At the LAK level, tetragonal CaC4O4 in No. 141 (uniaxial strain ∥ [100]: +0.8%) (remark: doubtful) shows a harmonic mean of the directional hole effective masses of 3.164 m0. According to DFT (r2SCAN), orthorhombic CuNaS in No. 63 has a harmonic mean of the directional hole effective masses of 0.296 m0. According to N12, orthorhombic GaInSrO4 in No. 74 (remark: doubtful) has a harmonic mean of the directional hole effective masses of 2.567 m0. According to MVS, triclinic C10H10O4Te2 in No. 2 has a harmonic mean of the directional hole effective masses of 1.305 m0. According to DFT (PBEsol), tetragonal RbCsH2Cl4 in No. 97 (remark: doubtful) has a harmonic mean of the directional hole effective masses of 1.333 m0. At the optB88-vdW level, orthorhombic CBr4 in No. 36 shows a harmonic mean of the directional hole effective masses of 1.176 m0. According to r2SCAN+D3(BJ), monoclinic C28H10F8Te4 in No. 14 (remark: doubtful) has a harmonic mean of the directional hole effective masses of 2.421 m0. According to DFT (r2SCAN), Sn2NiF6 in P-3 (spins ferromagnetic) has a harmonic mean of the directional hole effective masses of 2.982 m0 and a largest atomic spin magnetic moment of 1.748 Bohr magnetons.